compound  symmetry  system  method  remark  result
the gas-phase reaction SiI(CH3)3 → Si(CH3)3 + I  -  -  a collision-limit estimate on r2SCAN-D4//PBE0-D3(BJ) with Lindemann falloff  not checked against measurements  upper-limit log10 k (k in s⁻¹) at 300 °C with 100 Pa of N₂ as bath gas -12.9
isolated Pt⁰–Hg⁰ atom pair  -  lowest state identified, atoms colliding head-on, vs. initial relative kinetic energy  scalar-relativistic MP2  not checked against measurements; lacks spin-orbit coupling, which matters here  classical turning point at 1 eV 2.058 Å; classical turning point at 3 eV 1.956 Å; classical turning point at 10 eV 1.777 Å; classical turning point at 30 eV 1.562 Å; classical turning point at 100 eV 1.295 Å
NH₃-mediated Si–O bond scission in the SiO₂ model cluster Si(OH)₂F-OSiH₃ in water  -  with 3 extra explicit water molecules and 1 M etchant, via an associative route  ωB97M-V/C-PCM//B3LYP-D4  this method missed its lab check; the change with temperature is unreliable  log10 of the Eyring rate constant per bond (s⁻¹) at 80 °C and 1 M etchant -4.1
diamond-cubic Ge  Fd3̄m  yttrium at a substitutional site (Y_Ge), 1E20 defects/cm3 of charge +1, Y relaxes away from the ideal site, no phonon scattering by carriers, single-mode RTA, 300 K  HSE06 (partly with r2SCAN force constants) + T-matrix and Boltzmann transport  the same calculation in r2SCAN missed its lab check on dopants that give free carriers; from a small supercell, whose images affect the defect strongly; rough, as an atom is too loosely held to be harmonic  frequency below which phonons carry 50% of the heat 0.96 THz; phonon MFP at 50% thermal conductivity accumulation 430 nm
Mo(CO)6 adsorbed on Si-terminated tetragonal MoSi2(112) precovered with 2.4 Cl per nm²  -  1.65 nm² cell  r2SCAN+rVV10//rev-vdW-DF2  the same calculation in rev-vdW-DF2 missed its lab check on clean surfaces  adsorbate binding energy (negative = attractive) -0.61 eV
formation of the VOF⁺/F⁻ ion pair in electron collisions with free VOF₂ molecules  -  -  ωB97M-V//ωB97X-D3(BJ)  not checked against measurements  thermochemical threshold at 0 K 10.99 eV
CCC(ads) → C2(ads) + C(ads) on Si-terminated NiSi₂(111)  -  -  rev-vdW-DF2  this method missed its lab check; the surface itself rearranges  barrier height from the adsorbed reactant to the transition state 1.62 eV
molecular O₂ at an interstitial site in a-InGaZnO₄ generated with a cooling rate of 3 K/ps  -  at a site beside a void where it rests at charge 0 as a triplet O2 molecule, with O bonded to Zn at 2.25 Å, and O bonded to In at 2.52 Å  DD-PBE0  a learned potential made the glass; not checked against measurements, and a related check on crystals missed; one site in one model  (0/-2) thermodynamic transition level below the conduction band edge 1.12 eV; (0/-1) thermodynamic transition level below the conduction band edge 1.39 eV; (-1/-2) thermodynamic transition level below the conduction band edge 0.86 eV
SiCl(CH₃)₃* dissociation to Si(CH₃)₃* + Cl* at the (110) surface of molybdenum  -  -  harmonic transition-state theory on optB88-vdW//rev-vdW-DF2  the same calculation in rev-vdW-DF2 missed its lab check on barriers  base-10 logarithm of the forward reaction rate constant in s⁻¹ at 200 °C 7.7; base-10 logarithm of the forward reaction rate constant in s⁻¹ at 300 °C 8.5; base-10 logarithm of the forward reaction rate constant in s⁻¹ at 400 °C 9.1; lg(k_rev/s⁻¹) at 300 °C, site-normalised, unit coverages -2.9; reactive sticking coefficient at 300 °C (log10) -1.1
a-Ga₂O₃  -  O atom (bonded to 3 Ga; 3.03 Å from the defect) at an O vacancy (charge +2; the missing O was bonded to 3 Ga; nearest metals Ga at 2.3 Å, Ga at 2.4 Å, Ga at 2.7 Å, Ga at 3.0 Å and Ga at 3.3 Å)  DFT (r2SCAN)  not checked against measurements; a learned potential made the glass; without the cell's charged background, about 0.2 eV higher per unit of positive charge; with the core hole its sign may differ  O 1s binding energy shift in the initial-state approximation, relative to the O mean in the pristine film 0.58 eV; O 1s binding energy shift without final-state effects, relative to the same atom in the absence of the defect 0.75 eV
the reaction CCHCHCHCO* → CHCHCHC* + CO* on Rh(211)  -  -  rev-vdW-DF2  not checked against measurements  Δ_rE for separately adsorbed species -0.56 eV
amorphous In-Ga-O with In:Ga = 1:2  -  O atom (bonded to 2 In and 2 Ga; 2.91 Å from the defect) at an O vacancy holding one H (charge -1; as H on metal; the missing O was bonded to 2 In and 2 Ga; nearest metals Ga at 1.9 Å, Ga at 2.4 Å, In at 2.5 Å, In at 2.6 Å and In at 2.7 Å)  DFT (r2SCAN)  not checked against measurements; a learned potential made the glass; metals trap two of the electrons, and in HSE06 such forms are almost never as stable as charge +1; without the cell's charged background, about 0.2 eV higher per unit of positive charge; with the core hole its sign may differ  O 1s binding energy shift in the initial-state approximation, relative to the O mean in the pristine film 0.15 eV; O 1s binding energy shift without final-state effects, relative to the same atom in the absence of the defect -0.01 eV
adsorbate-free W(110) against non-crystalline Si₃N₄ with 4.3 NH₂ and 4.3 NH per square nanometre  -  initial uptake of (tert-butylimido)tris(dimethylamido)tantalum after the inhibitor aniline (100 Pa; a layer with a one-molecule gap in each cell wherever it stays), p_precursor = 10 Pa  transition-state theory on r2SCAN+rVV10 (no better than guessing on published processes)  this method missed its lab check on sticking probabilities; first steps on ideal surfaces, not a film's selectivity; one patch of a glass that a learned potential made; the slab has a lower form; this approach missed its lab check on selectivity; uptake on W(110) may be too high  log10[uptake rate on W(110) / uptake rate on Si₃N₄] at 150 °C 1.1; log10[uptake rate on W(110) / uptake rate on Si₃N₄] at 250 °C 2.5
TiN(111), with a full layer of O in the places of the next N, and H on one O in three, carrying the product of O-H* + RuO4 → O* and (RuO4·H)*  -  reaction RuO3(OH)* + H2 → RuHO2(OH)2*, 0.93 nm² supercell, gas pressure 10 Pa  transition-state theory on rev-vdW-DF2//r2SCAN+rVV10  not checked against measurements; the reference surface relaxed to a lower form  log k_b (base 10, backward reaction, s⁻¹) at 250 °C 2.2
the reaction CO* → C* + O* on Ir(211)  -  -  optB88-vdW//rev-vdW-DF2  not checked against measurements  Δ_rE for separately adsorbed species 0.83 eV
polar orthorhombic (Pca21) Hf0.5Zr0.5O2  -  (111) film at -3% biaxial strain, one quasi-random Hf16Zr16O64 cell, single domain, axis 1 the long one and 3 along the polarization as counted from fluorite  r2SCAN+rVV10  not checked against measurements  piezoelectric stress coefficient e33 -2.35 C/m²; piezoelectric stress coefficient e31 -1.15 C/m²; piezoelectric stress coefficient e32 -1.92 C/m²; piezoelectric stress coefficient e15 -0.12 C/m²; piezoelectric stress coefficient e24 0.76 C/m²
polar orthorhombic (Pca21) ZrO2 with Sr on 3.12% of the cation sites and W on 3.12% of the cation sites  -  stress-free, one quasi-random Zr30SrWO64 cell  DFT-PBEsol  -  mean static dielectric constant at fixed strain 27.7; clamped static relative permittivity along a (long axis) 23.5; ε_22(0), electronic plus ionic, at fixed strain 30.4; static k value along the polar c axis at fixed strain 29.2
OH-terminated α-cristobalite SiO₂(101) bearing 4.9 single Si–OH groups per square nanometer  -  C atom (in C10H18HfNO; bonded to H, 2 C and Hf; one of 5 alike) of the adsorbed product of the step O-Hf(C5H5)(NMe2)2* + iPrOH → O-Hf(C5H5)(NMe2)(OiPr)* + HNMe2 (earlier: HfCp(NMe2)3 binds at O-H and loses NMe2 as HNMe2), at a coverage of 0.61/nm²  r2SCAN on r2SCAN+rVV10 geometries  the product may have lower forms  atoms-in-molecules (AIM) charge on C in the ground state -0.17 e; q_Bader(C) with the core hole (hole charge included) -1.28 e; adsorbate's uptake of Bader electrons in response to core ionisation (overstates the charge transfer) 0.09; range (max − min) of C 1s shifts over like atoms in the initial-state approximation 0.15 eV
(1̄11)-oriented monoclinic HfO₂ after surface hydroxylation (2.3 × 10¹⁴ terminal and 2.3 × 10¹⁴ bridging OH groups/cm²)  -  surface Hf atom (bonded to 6 O, and to N of the adsorbate; 1.8 Å below the adsorbate-free surface's top heavy atom) beside intact adsorbed BuNH2, at a coverage of 0.76/nm²  HSE06 ΔSCF on r2SCAN+rVV10 geometries  its lab check passed, but had no case like this; less sure for a transition metal in a compound  Hf 4f7/2 binding energy shift relative to the substrate peak 0.08 eV
slab model of the orthorhombic Pca21 Hf₀.₅Zr₀.₅O₂ (100) surface (free-standing, 6 cation layers)  -  polar axis c, Hf and Zr in alternate planes, 1×2 cell, bare, doped with 1 Sr for Hf and 1 O vacancy per 51 Å² cell, dopants in the second cation layer at the face with the lower vacuum level before doping  PBEsol on r2SCAN+rVV10 geometries  not checked against measurements; includes a lasting rearrangement of the host  solution energy relative to rock-salt SrO and monoclinic HfO₂ 0.343 eV per Sr; change in vacuum level difference upon doping (initially higher-E_vac face minus initially lower-E_vac face) 0.33 eV
gas-phase reaction CH3NC(CH3)NCH2 → CH3NCCH2 + CH2NH  -  -  CCSD(T)//PBE0-D3(BJ)  the same calculation in ωB97M-V missed its lab check on main-group barriers  Eyring activation enthalpy at 298 K (single step) 312.3 kJ mol⁻¹
polar o-ZrO₂ with 6.25% of the cations replaced by Pr and 1.56% of the O sites left vacant as compensation  -  fully relaxed, single Zr₃₀Pr₂O₆₃ SQS  DFT (LDA)  -  mean static dielectric constant at fixed strain 25.6; clamped static relative permittivity along a (long axis) 21.6; ε_22(0), electronic plus ionic, at fixed strain 26.9; static k value along the polar c axis at fixed strain 28.2
otherwise H-passivated 4H-SiC(0001) surface with bilayer-high steps  -  reaction SiH2(g) → SiH2* (addition to dangling bonds; the Si atom bridges the two sites) at two neighbouring atoms of a step's edge (bare C and bare C), 2.62 nm² surface cell  rev-vdW-DF2//r2SCAN+rVV10  not checked against measurements; a structure isn't fully relaxed  reaction energy relative to the separated reactants -4.10 eV
RuAl (CsCl prototype), Σ5 (310)[001] symmetric tilt GB, Mg on Al site  -  most energetically favourable site, 1 impurity atom per 0.84 nm²  DFT (r2SCAN)  -  r_min(Mg–Al) measured from the solute 2.59 Å; r_min(Mg–Ru) measured from the solute 2.59 Å; Bader charge of the Mg solute 1.59 e; site volume of the Mg solute from Voronoi tessellation 16.0 Å3
elementary step CH₃CHO* + * → CH₃CO* + H* on CoSi₂(111) with Si termination  -  -  RPBE//rev-vdW-DF2  not checked against measurements  Δ_rE for separately adsorbed species -0.28 eV
[MoO₃(C₂H₅O₂)]⁻ in aqueous solution  -  trigonal bipyramidal, singlet, ligand bound by 1 alcohol O and 1 alcohol OH, protonated at coordinated alcohol O; ligand, in any protonation state: ethylene glycol  ωB97M-V/SMD//B3LYP-D4 with 12 explicit outer waters  -  intrinsic atomic orbital charge summed over the explicit outer waters -0.30 e
an O vacancy near the interface of Hf0.5Zr0.5O2/SiO2 on Si(001)  -  4.7 Å into the amorphous Hf0.5Zr0.5O2 from interface 3, the second interface of SiO2 with Hf0.5Zr0.5O2, at a site bonded to 2 Hf + 1 Zr  hybrid DFT (HSE06)  one site in one model  net spin moment of the cell at charge +1 1 μB; minimum Zr-Hf distance across the vacancy (q = +1) 3.77 Å; largest Hirshfeld-projected spin on any one atom, an Zr atom, charge state +1 0.71 μB
NiPdAs  P-62m  r2SCAN structure  r2SCAN + spin-orbit coupling  -  ballistic-limit conductance per cross-sectional area, current crossing the (0001) plane 0.609 ×10¹⁵ S/m²; ballistic-limit conductance per cross-sectional area, current crossing the (101̄0) plane 0.558 ×10¹⁵ S/m²; ballistic-limit conductance per cross-sectional area, current crossing the (112̄0) plane 0.577 ×10¹⁵ S/m²; ballistic-limit conductance per cross-sectional area, current crossing the (101̄1) plane 0.585 ×10¹⁵ S/m²
dissociative electron ionisation of isolated SiCl₂(OH₂) (products: SiCl₂, H₂O⁺, 2 e⁻)  -  -  CCSD(T)//ωB97X-D3(BJ)  not checked against measurements  thermochemical threshold at 0 K 12.94 eV
amorphous In-Ga-O with In:Ga = 3:1  -  O atom (bonded to 3 In and 1 Ga at 1.91 to 2.58 Å), pristine, quenched model 2  r2SCAN with semicore states  such values missed their lab check; a learned potential made the glass  ¹⁷O quadrupolar coupling constant C_Q -2.35 MHz
isolated O⁰–Ag⁰ atom pair  -  lowest electronic state found, unrestricted calculation  scalar-relativistic r2SCAN  -  mean-square total spin ⟨S²⟩ at a distance of 0.5 Å 0.76; mean-square total spin ⟨S²⟩ at a distance of 0.6 Å 0.76; mean-square total spin ⟨S²⟩ at a distance of 0.7 Å 0.76; mean-square total spin ⟨S²⟩ at a distance of 0.8 Å 0.75; mean-square total spin ⟨S²⟩ at a distance of 0.9 Å 0.75; mean-square total spin ⟨S²⟩ at a distance of 1 Å 0.75
isolated O⁰–Na⁰ atom pair  -  lowest state identified, atoms colliding head-on, vs. initial relative kinetic energy  scalar-relativistic PBE0  not checked against measurements  classical turning point at 1000 eV 0.2924 Å; classical turning point at 3000 eV 0.164 Å